1. a-InGaZnO (In:Ga:Zn = 4:1:1), O atom (bonded to 4 In at 2.12 to 2.35 Å), defect-free, quenched sample 5: r²SCAN (remark: such values missed their lab check; a learned potential made the glass) ¹⁷O C_Q 1.88 MHz, electric field gradient asymmetry parameter 0.15
2. SiF4 adsorbed on fluorinated bixbyite Y2O3(111), with 3.1 bridging F per nm², coverage 0.52 per nm², intact: ωB97M-V//r2SCAN+rVV10 (remark: not checked against measurements) ΔE_ads (negative means binding) -2.24 eV
3. amorphous HfOF2, ligand transfer F* + Al(CH3)3 → CH3* + AlF(CH3)2, which hands CH3 to a top Hf atom (originally bonded to 6 F), 1.39 nm² cell: HSE06-D3(BJ)//r2SCAN+rVV10 (remark: r2SCAN+rVV10 missed its lab check on barriers; a higher saddle may lie on the way; one site of one small amorphous model; the barrier may be largely the molecule's release from another site) activation barrier relative to the adsorbed state 0.60 eV, apparent activation barrier relative to the separated reactants -0.87 eV, E_a,rev (from the adsorbed products) 0.88 eV
4. amorphous indium-gallium oxide (1:2 In:Ga), O atom (bonded to 2 In and 2 Ga; 3.65 Å from the defect) at an O vacancy (charge +2; the missing O was bonded to 1 In and 2 Ga; nearest metals Ga at 2.1 Å, In at 2.1 Å, Ga at 2.2 Å, Ga at 2.6 Å and Ga at 3.4 Å): r²SCAN (remark: not checked against measurements; a learned potential made the glass; without the cell's charged background, about 0.2 eV higher per unit of positive charge; with the core hole its sign may differ) O 1s BE shift (initial state only) vs. mean O BE of the defect-free film 0.20 eV, change in the atom's initial-state O 1s binding energy on introducing the defect 0.08 eV